Simulation summary

vdW-DF-C09 run on Mg4In3Ga2 (C2/m), (110) surface, 8.0 Å film (remark: doubtful: the cells may differ in a second way, such as a distortion that only some of them made, so their differences needn't come from the stated change) finished: density of states within about 0.2 eV of the Fermi level = 0.357 states/eV per atom
HSE06 run on Cs2Li4AsSb (Pmm2), Zn substituting for Li (next to 1 As, 3 Li and 2 Sb), 1 in 16 finished: theoretical widest gap near the Fermi level = 0.710 eV, theoretical gap between filled and empty levels = 0.172 eV, net spin moment of the cell = 1 μB, largest spin moment on one atom = 0.153 μB
r²SCAN run on RbGeVCl6 (P312), (11-20) surface, 6.5 Å film finished: surface energy = 0.04 J/m²
MACE-MPA-0 (machine-learned potential) run on Co2Pt intermetallic (Pnma), (100)-oriented surface, 7.7 Å film finished: surface energy = 2.33 J/m²
rVV10 run on SbVS4 (C2/m), sheet, 2 layers (remark: doubtful: the cells may differ in a second way, such as a distortion that only some of them made, so their differences needn't come from the stated change) finished: density of states within about 0.2 eV of the Fermi level = 0.314 states/eV per atom, spin polarisation near the Fermi level = 38.95 %, largest spin moment on one atom = 0.288 μB
PBEsol run on Ta3W5 (Im-3m) finished: density of states within about 0.4 eV of the Fermi level = 0.528 states/eV per atom
B3LYP run on rubidium tin oxide Rb2Sn2O3 (R-3m), Bi_Sn center, 25% Bi (remark: doubtful: the moment doesn't fit the electron count, so bands are partly filled on this k-mesh) finished: theoretical widest gap near the Fermi level = 1.206 eV, theoretical gap between filled and empty levels = 0.000 eV, net spin moment of the cell = 0.556 μB, largest spin moment on one atom = 0.103 μB
r²SCAN run on magnesium scandium manganese silicide Mg3Sc5MnSi6 (C2/m), far pair finished: shortest distance between the two Mn atoms = 5.197 Å